Relaxed structures from a DFT study of SiH3SiH2 adsorbed on Co/Si-terminated CoSi(100) precovered with 1.3 iPr-amd per nm²

They can include metastable forms and reference structures, such as a clean host or a free molecule. Learned potentials proposed many of the starting structures, and made any amorphous part.

A slab (C16Co64H39N4Si66), relaxed in rev-vdW-DF2 with the first 64 atoms held:
189
Lattice="12.4992 0 0 0 12.4992 0 0 0 25" pbc="T T F"
Co 0 2.219 6
Co 6.25 2.219 6
Co 3.125 5.344 6
Co 9.374 5.344 6
Co 0 8.469 6
Co 6.25 8.469 6
Co 3.125 11.594 6
Co 9.374 11.594 6
Si 0.983 0 6.055
Si 7.232 0 6.055
Si 4.107 3.125 6.055
Si 10.357 3.125 6.055
Si 0.983 6.25 6.055
Si 7.232 6.25 6.055
Si 4.107 9.374 6.055
Si 10.357 9.374 6.055
Si 4.687 0.58 6.874
Si 10.937 0.58 6.874
Co 2.468 1.562 6.929
Co 8.718 1.562 6.929
Si 1.562 3.704 6.874
Si 7.812 3.704 6.874
Co 5.593 4.687 6.929
Co 11.842 4.687 6.929
Si 4.687 6.829 6.874
Si 10.937 6.829 6.874
Co 2.468 7.812 6.929
Co 8.718 7.812 6.929
Si 1.562 9.954 6.874
Si 7.812 9.954 6.874
Co 5.593 10.937 6.929
Co 11.842 10.937 6.929
Co 4.687 2.468 8.21
Co 10.937 2.468 8.21
Co 1.562 5.593 8.21
Co 7.812 5.593 8.21
Co 4.687 8.718 8.21
Co 10.937 8.718 8.21
Co 1.562 11.842 8.21
Co 7.812 11.842 8.21
Si 0.58 1.562 8.264
Si 6.829 1.562 8.264
Si 3.704 4.687 8.264
Si 9.954 4.687 8.264
Si 0.58 7.812 8.264
Si 6.829 7.812 8.264
Si 3.704 10.937 8.264
Si 9.954 10.937 8.264
Co 5.344 0 9.139
Co 11.594 0 9.139
Si 3.125 0.983 9.084
Si 9.374 0.983 9.084
Co 2.219 3.125 9.139
Co 8.469 3.125 9.139
Si 0 4.107 9.084
Si 6.25 4.107 9.084
Co 5.344 6.25 9.139
Co 11.594 6.25 9.139
Si 3.125 7.232 9.084
Si 9.374 7.232 9.084
Co 2.219 9.374 9.139
Co 8.469 9.374 9.139
Si 0 10.357 9.084
Si 6.25 10.357 9.084
Co 0.013 2.222 10.427
Co 6.267 2.219 10.422
Co 3.135 5.349 10.42
Co 9.38 5.346 10.44
Co 0.016 8.469 10.425
Co 6.255 8.459 10.412
Co 3.134 11.592 10.421
Co 9.39 11.585 10.422
Si 4.107 3.127 10.482
Si 10.368 3.121 10.503
Si 0.986 6.244 10.495
Si 7.236 6.242 10.5
Si 4.1 9.373 10.471
Si 10.368 9.378 10.502
Si 0.978 12.494 10.491
Si 7.236 12.498 10.482
Si 4.697 0.553 11.288
Si 10.941 0.584 11.289
Co 8.733 1.539 11.294
Co 2.465 1.557 11.333
Si 1.59 3.682 11.332
Si 7.821 3.697 11.302
Co 11.883 4.642 11.341
Co 5.601 4.672 11.324
Si 4.698 6.807 11.3
Si 10.963 6.831 11.284
Co 2.467 7.811 11.341
Co 8.723 7.815 11.349
Si 1.575 9.93 11.334
Si 7.822 9.954 11.297
Co 5.599 10.902 11.283
Co 11.865 10.9 11.345
Co 4.721 2.444 12.578
Co 11.008 2.509 12.644
Co 1.604 5.588 12.603
Co 4.71 8.725 12.576
Co 11.011 8.753 12.627
Co 1.579 11.83 12.592
Co 7.839 11.841 12.598
Co 7.88 5.611 12.69
Si 6.808 7.848 12.726
Si 3.728 4.631 12.843
Si 9.992 4.641 12.788
Si 3.703 10.88 12.821
Si 9.96 10.895 12.826
Si 0.612 1.549 12.863
Si 6.86 1.507 12.853
Si 0.612 7.806 12.876
Si 3.202 0.855 13.429
Si 9.45 0.953 13.431
Co 8.441 3.072 13.413
Si 6.303 3.971 13.418
Co 11.588 6.197 13.35
Si 3.217 7.115 13.433
Si 9.5 7.169 13.431
Si 6.293 10.322 13.436
Co 5.322 12.414 13.405
Co 11.549 12.459 13.353
Co 5.392 6.165 13.502
Co 8.443 9.286 13.547
Co 2.275 2.981 13.56
Si 0.193 4.052 13.633
Co 2.265 9.233 13.581
Si 0.161 10.322 13.637
Si 7.204 6.11 14.886
H 8.721 9.823 14.96
H 11.071 5.39 15.136
H 5.452 6.353 15.061
H 11.078 11.719 15.156
H 4.228 2.663 15.33
H 4.184 8.847 15.391
N 2.271 3.207 15.491
N 0.145 4.121 15.463
N 2.232 9.448 15.506
N 0.126 10.417 15.466
Si 8.007 8.278 15.552
H 0.632 0.545 15.796
H 10.08 3.374 16.023
H 7.408 5.071 15.963
C 11.563 4.954 16.051
C 11.693 11.421 16.05
H 3.016 0.691 16.193
C 3.538 2.805 16.174
C 1.238 3.698 16.156
C 3.481 9.036 16.217
C 1.186 9.918 16.166
H 2.921 6.941 16.294
H 4.256 11.048 16.343
H 0.39 6.653 16.36
H 6.914 8.906 16.384
C 12.376 0.212 16.524
H 4.14 4.864 16.522
H 9.112 8.025 16.549
H 11.619 1.008 16.607
C 10.459 4.139 16.72
C 12.018 6.185 16.845
H 11.198 6.921 16.841
H 10.331 9.883 16.777
C 3.458 1.442 16.867
C 4.2 3.891 17.03
H 9.622 4.799 16.993
C 3.371 7.7 16.957
C 4.126 10.18 17.007
H 4.476 1.105 17.116
H 5.269 3.643 17.135
C 10.668 10.89 17.055
H 9.789 11.553 17.056
H 4.382 7.352 17.22
H 5.126 9.863 17.338
H 0.357 0.108 17.509
H 10.799 3.63 17.635
C 1.23 3.811 17.662
C 1.049 9.849 17.668
H 2.87 1.448 17.797
H 12.262 5.966 17.893
H 2.775 7.735 17.88
H 0.18 9.217 17.905
H 3.562 10.504 17.892
H 3.784 3.989 18.041
H 1.663 4.768 17.986
H 1.814 3.008 18.115
H 0.211 3.75 18.051
H 1.924 9.418 18.148
H 0.871 10.836 18.11
H 11.061 10.864 18.082

A slab (C16Co64H39N4Si66), relaxed in rev-vdW-DF2 with the first 64 atoms held:
189
Lattice="12.4992 0 0 0 12.4992 0 0 0 25" pbc="T T F"
Co 0 2.219 6
Co 6.25 2.219 6
Co 3.125 5.344 6
Co 9.374 5.344 6
Co 0 8.469 6
Co 6.25 8.469 6
Co 3.125 11.594 6
Co 9.374 11.594 6
Si 0.983 0 6.055
Si 7.232 0 6.055
Si 4.107 3.125 6.055
Si 10.357 3.125 6.055
Si 0.983 6.25 6.055
Si 7.232 6.25 6.055
Si 4.107 9.374 6.055
Si 10.357 9.374 6.055
Si 4.687 0.58 6.874
Si 10.937 0.58 6.874
Co 2.468 1.562 6.929
Co 8.718 1.562 6.929
Si 1.562 3.704 6.874
Si 7.812 3.704 6.874
Co 5.593 4.687 6.929
Co 11.842 4.687 6.929
Si 4.687 6.829 6.874
Si 10.937 6.829 6.874
Co 2.468 7.812 6.929
Co 8.718 7.812 6.929
Si 1.562 9.954 6.874
Si 7.812 9.954 6.874
Co 5.593 10.937 6.929
Co 11.842 10.937 6.929
Co 4.687 2.468 8.21
Co 10.937 2.468 8.21
Co 1.562 5.593 8.21
Co 7.812 5.593 8.21
Co 4.687 8.718 8.21
Co 10.937 8.718 8.21
Co 1.562 11.842 8.21
Co 7.812 11.842 8.21
Si 0.58 1.562 8.264
Si 6.829 1.562 8.264
Si 3.704 4.687 8.264
Si 9.954 4.687 8.264
Si 0.58 7.812 8.264
Si 6.829 7.812 8.264
Si 3.704 10.937 8.264
Si 9.954 10.937 8.264
Co 5.344 0 9.139
Co 11.594 0 9.139
Si 3.125 0.983 9.084
Si 9.374 0.983 9.084
Co 2.219 3.125 9.139
Co 8.469 3.125 9.139
Si 0 4.107 9.084
Si 6.25 4.107 9.084
Co 5.344 6.25 9.139
Co 11.594 6.25 9.139
Si 3.125 7.232 9.084
Si 9.374 7.232 9.084
Co 2.219 9.374 9.139
Co 8.469 9.374 9.139
Si 0 10.357 9.084
Si 6.25 10.357 9.084
Co 0.015 2.222 10.424
Co 6.264 2.218 10.423
Co 3.132 5.348 10.422
Co 9.383 5.349 10.44
Co 0.017 8.471 10.422
Co 6.258 8.458 10.411
Co 3.131 11.594 10.423
Co 9.393 11.586 10.424
Si 4.105 3.127 10.485
Si 10.366 3.123 10.496
Si 0.986 6.244 10.501
Si 7.236 6.242 10.499
Si 4.101 9.372 10.468
Si 10.368 9.381 10.501
Si 0.978 12.494 10.495
Si 7.236 12.496 10.482
Si 4.693 0.558 11.289
Si 10.947 0.575 11.294
Co 8.731 1.533 11.294
Co 2.462 1.561 11.337
Si 1.582 3.687 11.336
Si 7.823 3.693 11.3
Co 11.88 4.644 11.333
Co 5.6 4.67 11.325
Si 4.697 6.805 11.301
Si 10.964 6.833 11.281
Co 2.469 7.811 11.342
Si 1.57 9.932 11.335
Si 7.828 9.952 11.297
Co 5.6 10.905 11.278
Co 11.864 10.903 11.342
Co 8.726 7.813 11.353
Co 4.715 2.446 12.585
Co 10.998 2.499 12.619
Co 1.599 5.588 12.616
Co 4.714 8.724 12.571
Co 11.011 8.756 12.622
Co 1.574 11.828 12.603
Co 7.844 11.838 12.598
Co 7.883 5.603 12.681
Si 6.811 7.842 12.725
Si 3.721 4.633 12.842
Si 10.005 4.649 12.801
Si 3.702 10.889 12.797
Si 9.973 10.901 12.845
Si 6.859 1.505 12.855
Si 0.608 1.556 12.853
Si 0.62 7.822 12.873
Co 11.608 6.217 13.344
Si 3.192 0.866 13.439
Si 9.457 0.946 13.43
Co 8.446 3.067 13.405
Si 6.305 3.966 13.415
Si 3.216 7.123 13.444
Si 9.512 7.162 13.438
Si 6.294 10.322 13.421
Co 5.319 12.415 13.403
Co 11.574 12.465 13.377
Co 5.394 6.161 13.5
Co 2.245 3.003 13.567
Si 0.135 4.055 13.636
Co 2.272 9.251 13.568
Co 8.442 9.282 13.55
Si 0.14 10.305 13.66
Si 7.212 6.089 14.875
H 8.673 9.816 14.975
H 5.463 6.35 15.059
H 10.545 4.542 15.238
H 4.251 8.962 15.298
H 11.829 0.337 15.434
H 4.139 2.676 15.358
H 10.597 10.669 15.399
N 2.173 3.204 15.494
N 12.466 3.911 15.462
Si 7.97 8.264 15.543
N 2.302 9.555 15.474
N 0.084 10.235 15.506
H 11.837 6.529 15.789
H 4.35 11.293 15.926
H 7.436 5.056 15.959
C 11.238 4.458 16.093
C 3.611 9.269 16.138
C 3.453 2.876 16.193
C 1.082 3.552 16.159
C 1.249 9.97 16.162
C 11.381 10.81 16.161
H 4.075 4.949 16.281
H 6.841 8.873 16.338
H 2.888 0.79 16.405
C 11.508 12.32 16.37
C 11.425 5.893 16.597
H 3.04 7.222 16.57
H 9.034 8.026 16.574
H 10.534 0.244 16.662
H 10.471 2.512 16.664
C 4.312 10.511 16.702
C 4.094 4.06 16.927
H 10.45 6.316 16.885
C 3.4 1.571 16.992
H 5.351 10.245 16.953
H 12.252 0.087 17.139
C 10.502 3.534 17.068
H 5.15 3.821 17.127
C 3.57 8.052 17.067
H 4.426 1.221 17.184
H 9.462 3.888 17.152
H 4.6 7.718 17.268
H 10.966 9.008 17.329
C 10.843 10.097 17.409
H 12.103 5.974 17.46
H 9.764 10.299 17.476
H 3.854 10.946 17.6
C 1.001 3.494 17.664
C 1.282 10.13 17.662
H 3.628 4.32 17.888
H 2.89 1.661 17.962
H 0.476 2.572 17.962
H 3.081 8.237 18.034
H 0.832 11.081 17.968
H 1.985 3.483 18.126
H 10.925 3.508 18.08
H 0.442 4.34 18.073
H 0.713 9.32 18.139
H 2.295 10.099 18.052
H 11.298 10.444 18.345

A slab (C16Co64H39N4Si66), relaxed in rev-vdW-DF2 with the first 64 atoms held:
189
Lattice="12.4992 0 0 0 12.4992 0 0 0 25" pbc="T T F"
Co 0 2.219 6
Co 6.25 2.219 6
Co 3.125 5.344 6
Co 9.374 5.344 6
Co 0 8.469 6
Co 6.25 8.469 6
Co 3.125 11.594 6
Co 9.374 11.594 6
Si 0.983 0 6.055
Si 7.232 0 6.055
Si 4.107 3.125 6.055
Si 10.357 3.125 6.055
Si 0.983 6.25 6.055
Si 7.232 6.25 6.055
Si 4.107 9.374 6.055
Si 10.357 9.374 6.055
Si 4.687 0.58 6.874
Si 10.937 0.58 6.874
Co 2.468 1.562 6.929
Co 8.718 1.562 6.929
Si 1.562 3.704 6.874
Si 7.812 3.704 6.874
Co 5.593 4.687 6.929
Co 11.842 4.687 6.929
Si 4.687 6.829 6.874
Si 10.937 6.829 6.874
Co 2.468 7.812 6.929
Co 8.718 7.812 6.929
Si 1.562 9.954 6.874
Si 7.812 9.954 6.874
Co 5.593 10.937 6.929
Co 11.842 10.937 6.929
Co 4.687 2.468 8.21
Co 10.937 2.468 8.21
Co 1.562 5.593 8.21
Co 7.812 5.593 8.21
Co 4.687 8.718 8.21
Co 10.937 8.718 8.21
Co 1.562 11.842 8.21
Co 7.812 11.842 8.21
Si 0.58 1.562 8.264
Si 6.829 1.562 8.264
Si 3.704 4.687 8.264
Si 9.954 4.687 8.264
Si 0.58 7.812 8.264
Si 6.829 7.812 8.264
Si 3.704 10.937 8.264
Si 9.954 10.937 8.264
Co 5.344 0 9.139
Co 11.594 0 9.139
Si 3.125 0.983 9.084
Si 9.374 0.983 9.084
Co 2.219 3.125 9.139
Co 8.469 3.125 9.139
Si 0 4.107 9.084
Si 6.25 4.107 9.084
Co 5.344 6.25 9.139
Co 11.594 6.25 9.139
Si 3.125 7.232 9.084
Si 9.374 7.232 9.084
Co 2.219 9.374 9.139
Co 8.469 9.374 9.139
Si 0 10.357 9.084
Si 6.25 10.357 9.084
Co 0.015 2.222 10.424
Co 6.265 2.218 10.423
Co 3.132 5.348 10.422
Co 9.383 5.349 10.44
Co 0.017 8.47 10.422
Co 6.258 8.458 10.411
Co 3.131 11.593 10.423
Co 9.393 11.586 10.424
Si 4.105 3.127 10.484
Si 10.366 3.123 10.497
Si 0.986 6.244 10.5
Si 7.237 6.242 10.499
Si 4.101 9.372 10.468
Si 10.368 9.38 10.501
Si 0.978 12.493 10.495
Si 7.236 12.496 10.482
Si 4.694 0.557 11.289
Si 10.947 0.575 11.294
Co 8.732 1.532 11.295
Co 2.462 1.56 11.336
Si 1.582 3.687 11.335
Si 7.823 3.692 11.3
Co 11.88 4.644 11.333
Co 5.6 4.67 11.325
Si 4.697 6.804 11.301
Si 10.965 6.832 11.282
Co 2.469 7.811 11.341
Si 1.571 9.932 11.335
Si 7.827 9.952 11.298
Co 5.601 10.904 11.278
Co 11.864 10.903 11.342
Co 8.726 7.813 11.353
Co 4.715 2.446 12.585
Co 10.998 2.499 12.62
Co 1.6 5.587 12.616
Co 4.714 8.724 12.571
Co 11.01 8.755 12.621
Co 1.574 11.827 12.603
Co 7.844 11.837 12.598
Co 7.884 5.603 12.681
Si 6.811 7.842 12.724
Si 3.721 4.632 12.841
Si 10.005 4.648 12.803
Si 3.702 10.888 12.798
Si 9.973 10.901 12.844
Si 6.86 1.505 12.855
Si 0.608 1.555 12.852
Si 0.619 7.82 12.87
Co 11.608 6.216 13.345
Si 3.193 0.864 13.438
Si 9.458 0.945 13.431
Co 8.446 3.066 13.405
Si 6.305 3.965 13.415
Si 3.216 7.122 13.442
Si 9.511 7.161 13.438
Si 6.294 10.322 13.422
Co 5.319 12.415 13.404
Co 11.574 12.465 13.376
Co 5.394 6.16 13.5
Co 2.246 3.002 13.565
Si 0.137 4.053 13.637
Co 2.271 9.249 13.567
Co 8.443 9.282 13.55
Si 0.14 10.304 13.659
Si 7.212 6.088 14.875
H 8.677 9.813 14.976
H 5.464 6.353 15.057
H 10.547 4.531 15.246
H 4.248 8.959 15.298
H 11.862 0.343 15.435
H 4.144 2.672 15.352
H 10.6 10.696 15.392
N 2.178 3.199 15.492
N 12.471 3.907 15.464
Si 7.968 8.264 15.543
N 2.295 9.542 15.474
N 0.079 10.228 15.504
H 11.835 6.529 15.755
H 7.437 5.056 15.958
H 4.344 11.275 15.95
C 11.247 4.46 16.097
C 3.603 9.252 16.14
C 3.459 2.869 16.188
C 1.088 3.547 16.158
C 1.24 9.95 16.162
C 11.384 10.82 16.158
H 4.084 4.94 16.28
H 6.838 8.874 16.335
H 2.895 0.782 16.392
C 11.539 12.328 16.372
H 3.039 7.196 16.54
C 11.441 5.901 16.58
H 9.03 8.025 16.577
H 10.575 0.267 16.672
H 10.507 2.518 16.724
C 4.294 10.49 16.722
C 4.1 4.05 16.926
H 10.473 6.327 16.886
C 3.407 1.56 16.982
H 5.328 10.223 16.989
H 12.293 0.078 17.136
C 10.519 3.553 17.094
H 5.156 3.809 17.127
C 3.564 8.02 17.051
H 4.434 1.21 17.171
H 9.474 3.893 17.161
H 4.595 7.688 17.248
H 10.934 9.023 17.319
H 12.14 5.992 17.425
C 10.828 10.113 17.401
H 9.752 10.332 17.462
H 3.819 10.921 17.613
C 1.009 3.489 17.664
C 1.264 10.085 17.665
H 3.632 4.31 17.886
H 2.897 1.645 17.952
H 0.467 2.578 17.962
H 3.072 8.188 18.019
H 0.828 11.038 17.983
H 1.994 3.459 18.124
H 10.935 3.567 18.11
H 0.468 4.346 18.074
H 0.677 9.276 18.123
H 2.273 10.029 18.062
H 11.282 10.451 18.341

A slab (C16Co64H39N4Si66), relaxed in rev-vdW-DF2 with the first 64 atoms held:
189
Lattice="12.4992 0 0 0 12.4992 0 0 0 25" pbc="T T F"
Co 0 2.219 6
Co 6.25 2.219 6
Co 3.125 5.344 6
Co 9.374 5.344 6
Co 0 8.469 6
Co 6.25 8.469 6
Co 3.125 11.594 6
Co 9.374 11.594 6
Si 0.983 0 6.055
Si 7.232 0 6.055
Si 4.107 3.125 6.055
Si 10.357 3.125 6.055
Si 0.983 6.25 6.055
Si 7.232 6.25 6.055
Si 4.107 9.374 6.055
Si 10.357 9.374 6.055
Si 4.687 0.58 6.874
Si 10.937 0.58 6.874
Co 2.468 1.562 6.929
Co 8.718 1.562 6.929
Si 1.562 3.704 6.874
Si 7.812 3.704 6.874
Co 5.593 4.687 6.929
Co 11.842 4.687 6.929
Si 4.687 6.829 6.874
Si 10.937 6.829 6.874
Co 2.468 7.812 6.929
Co 8.718 7.812 6.929
Si 1.562 9.954 6.874
Si 7.812 9.954 6.874
Co 5.593 10.937 6.929
Co 11.842 10.937 6.929
Co 4.687 2.468 8.21
Co 10.937 2.468 8.21
Co 1.562 5.593 8.21
Co 7.812 5.593 8.21
Co 4.687 8.718 8.21
Co 10.937 8.718 8.21
Co 1.562 11.842 8.21
Co 7.812 11.842 8.21
Si 0.58 1.562 8.264
Si 6.829 1.562 8.264
Si 3.704 4.687 8.264
Si 9.954 4.687 8.264
Si 0.58 7.812 8.264
Si 6.829 7.812 8.264
Si 3.704 10.937 8.264
Si 9.954 10.937 8.264
Co 5.344 0 9.139
Co 11.594 0 9.139
Si 3.125 0.983 9.084
Si 9.374 0.983 9.084
Co 2.219 3.125 9.139
Co 8.469 3.125 9.139
Si 0 4.107 9.084
Si 6.25 4.107 9.084
Co 5.344 6.25 9.139
Co 11.594 6.25 9.139
Si 3.125 7.232 9.084
Si 9.374 7.232 9.084
Co 2.219 9.374 9.139
Co 8.469 9.374 9.139
Si 0 10.357 9.084
Si 6.25 10.357 9.084
Co 0.009 2.225 10.44
Co 6.257 2.224 10.422
Co 3.141 5.345 10.422
Co 9.383 5.334 10.411
Co 0.018 8.461 10.424
Co 6.256 8.469 10.423
Co 3.14 11.597 10.424
Co 9.39 11.592 10.422
Si 7.23 0.002 10.484
Si 4.11 3.12 10.501
Si 10.362 3.117 10.498
Si 7.225 6.247 10.468
Si 0.993 6.255 10.502
Si 4.103 9.369 10.495
Si 10.361 9.371 10.482
Si 0.992 12.497 10.497
Si 4.707 0.563 11.335
Si 10.949 0.567 11.299
Co 2.506 1.519 11.333
Co 8.725 1.545 11.323
Si 1.591 3.708 11.283
Si 7.821 3.68 11.301
Co 5.593 4.686 11.343
Si 4.695 6.806 11.335
Si 10.952 6.827 11.299
Co 2.49 7.777 11.341
Co 8.726 7.78 11.278
Si 1.572 9.949 11.292
Si 7.818 9.932 11.29
Co 5.587 10.936 11.338
Co 11.857 10.906 11.296
Co 11.852 4.688 11.354
Co 4.724 2.464 12.617
Co 1.638 5.631 12.625
Co 7.839 5.599 12.57
Co 4.699 8.703 12.6
Co 10.969 8.711 12.599
Co 7.84 11.821 12.584
Co 1.625 11.873 12.62
Co 11.009 2.476 12.679
Si 9.936 4.717 12.724
Si 0.631 1.524 12.803
Si 6.846 1.51 12.836
Si 0.599 7.775 12.848
Si 6.827 7.766 12.797
Si 3.745 4.696 12.878
Si 3.735 10.931 12.858
Si 9.985 10.878 12.854
Co 2.233 3.091 13.347
Si 9.431 0.84 13.412
Si 0.138 4.035 13.437
Si 6.342 4.001 13.447
Si 9.418 7.198 13.424
Co 2.199 9.342 13.37
Co 8.444 9.291 13.404
Si 6.318 10.242 13.442
Si 0.085 10.318 13.432
Co 11.572 12.44 13.404
Co 8.519 3.035 13.497
Si 3.26 0.928 13.638
Co 5.396 6.125 13.569
Co 11.566 6.155 13.553
Co 5.373 12.381 13.565
Si 3.263 7.182 13.656
Si 10.336 2.955 14.871
H 11.797 6.683 14.981
H 8.591 3.23 15.054
H 1.159 1.36 15.245
H 7.399 5.898 15.281
H 7.294 12.146 15.34
H 1.242 7.546 15.402
N 5.31 0.097 15.489
N 3.093 0.769 15.463
Si 11.098 5.125 15.541
N 5.451 6.488 15.463
N 3.239 7.184 15.502
H 2.376 9.754 15.577
H 2.413 3.375 15.772
H 10.56 1.922 15.955
C 1.858 1.296 16.098
C 6.758 6.189 16.126
C 4.429 6.995 16.138
H 7.428 8.254 16.089
C 4.214 0.425 16.157
C 2.014 7.68 16.178
C 6.604 12.314 16.18
H 7.152 1.906 16.283
H 9.974 5.727 16.346
H 6.133 10.209 16.363
H 6.181 4.126 16.466
C 2.059 9.18 16.476
C 2.027 2.735 16.591
H 12.164 4.873 16.567
H 1.147 11.837 16.708
C 7.484 7.382 16.759
H 1.054 9.533 16.754
C 7.2 1.015 16.924
H 1.052 3.143 16.899
H 8.548 7.119 16.862
C 6.674 4.945 17.015
C 6.605 11.001 16.966
C 1.143 0.369 17.086
H 8.264 0.812 17.125
H 0.093 0.693 17.156
H 1.756 5.787 17.24
H 7.645 10.693 17.162
H 7.692 4.614 17.276
H 2.756 9.433 17.29
H 2.723 2.831 17.439
H 0.42 6.938 17.421
C 1.515 6.851 17.371
C 4.585 7.463 17.564
H 5.028 8.472 17.559
C 4.135 0.353 17.662
H 7.12 7.672 17.752
H 6.721 1.252 17.884
H 6.083 11.057 17.932
H 3.603 11.931 17.95
H 6.12 5.104 17.952
H 5.119 0.329 18.123
H 1.559 0.38 18.102
H 3.582 1.199 18.081
H 5.245 6.811 18.138
H 3.633 7.521 18.085
H 1.899 7.185 18.345
